Computed values

diamond cubic Si (Fd-3m) (external pressure of 1.5 GPa) was studied in DFT-LDA, where its isotropic shear modulus μ (Hill approximation) equals 63.49 GPa, its VRH Young's modulus equals 158.0 GPa, its elastic tensor component C11 equals 167.2 GPa, its elastic tensor component C12 equals 70.81 GPa and its elastic tensor component C44 equals 76.32 GPa. Experiment gives Si (Fd-3m) at ambient pressure a shear modulus of 65 GPa, a Young's modulus of 169 GPa (along cantilever length) and a C44 of 79.6 GPa (single crystal, 298 K, adiabatic). Experiment gives Si (cubic, Fd-3m) at ambient pressure a C11 of 165.7 GPa (single crystal). Experiment gives Si (diamond, Fd-3m) at ambient pressure a C12 of 63.94 GPa (single crystal).

Within AM05, NiPt2Co (Pmmm) (biaxially strained by -4.5% in the (001) plane) is found to have a magnetization M of 0.68 μB/atom.

VTiO4 (Pmn21) was studied in HSE06 hybrid DFT, where its highest spin magnetic moment among all atomic sites equals 0.773 μ_B.

Within DFT (PBE), O3-VNaS2 (remark: not the ground state) is found to have a magnetization M of 0.50 μB/atom.

Ti2LaKO6 (I-42m) was studied in BLYP, where its enthalpy of formation equals -3.20 eV atom⁻¹.

GaAl3Sb2As2 (Cmm2) (biaxially strained by +3.6% in the (001) plane) was studied in GW (G0W0 from PBE), where its computed Eg (direct) equals 0.775 eV.

Within DFT (PBEsol), CuInO (Cmme) (remark: doubtful: it relaxed to a cell whose proportions differ from the given one's by over 8%; without LO-TO splitting) is found to have an ω_max(Γ) of 611 cm-1.

SnSi3 (R3m) (biaxially strained by -0.75% in the (0001) plane) was studied in PET-OMAD-S (machine-learned potential), where its strain energy equals 1.149 meV/atom and its average in-plane stress (σxx + σyy)/2 (tensile > 0) equals -1.088 GPa.